At the HSE level, a 2D sheet of ScSbTe3 shows a theoretical largest Eg near the Fermi energy of 0.775 eV and a theoretical HOMO-LUMO energy gap ΔEHL of 0.775 eV.
According to GGA-PBEsol, SnPbTe2 (tin lead telluride) [P4/nmm] has a theoretical largest Eg near the Fermi energy of 0.221 eV and a theoretical HOMO-LUMO energy gap ΔEHL of 0.221 eV.
At the r²SCAN level, gallium replacing magnesium in Be3MgO4 (beryllium magnesium oxide) [I-42m] (1 in 8) shows a theoretical largest Eg near the Fermi energy of 5.169 eV and a theoretical HOMO-LUMO energy gap ΔEHL of 0.418 eV.
At the HSE level, ordered ZrSnS2.5Se1.5 [Cm] shows a theoretical largest Eg near the Fermi energy of 0.694 eV and a theoretical HOMO-LUMO energy gap ΔEHL of 0.694 eV.
At the GLLB-SC level, a neutral vacancy on the oxygen sublattice (3-fold site) in ordered Sn0.5Si0.5O2 [Cmmm] (24-atom cell) shows a theoretical largest Eg near the Fermi energy of 3.543 eV and a theoretical HOMO-LUMO energy gap ΔEHL of 3.543 eV.
According to PBE+D3(BJ), a neutral vacancy on the bismuth sublattice in Bi2Te2Se [R-3m] (35-atom cell) has a theoretical largest Eg near the Fermi energy of 0.384 eV and a theoretical HOMO-LUMO energy gap ΔEHL of 0.000 eV. Experiment gives undoped Bi2Te2Se (R-3m) a band gap of 0.3 eV.
According to GGA-PBEsol, a neutral Si-on-C antisite in 3C-SiC [F-43m] (54-atom cell) has a theoretical largest Eg near the Fermi energy of 0.507 eV and a theoretical HOMO-LUMO energy gap ΔEHL of 0.507 eV. In the lab, undoped SiC (β (cubic, diamond-type), F-43m) shows a band gap of 2.2 eV.
At the PBE0@PBE level, CdGa2GeN4 [I-4] (under +1.5% of biaxial strain in the (001) plane) shows a theoretical largest Eg near the Fermi energy of 2.704 eV and a theoretical HOMO-LUMO energy gap ΔEHL of 2.704 eV.